Compound & Case & Functional & Remark & Forward barrier E$_a$,fwd, referenced to the adsorbed reactant [eV] & Apparent activation energy relative to the gas-phase reactant [eV] \\
\hline
the reaction SiH2Cl2* → SiH2Cl* + Cl* on Si-terminated C54-TiSi2(111) precovered with 3.9 (Cp) per nm² & 1.82 nm² cell & rev-vdW-DF2 & this method missed its lab check on clean surfaces' barriers; the layer has a lower arrangement that the search missed; the barrier may be too high, as the path starts above the reactants' lowest state; only an estimate, as no saddle converged; further bonds break past the saddle & 1.22 & 0.87 \\